First-principles data

DFT (PBEsol) gives Cr3Ir13 (Amm2) (remark: doubtful) a net magnetic moment μ of 0.0 μB/atom.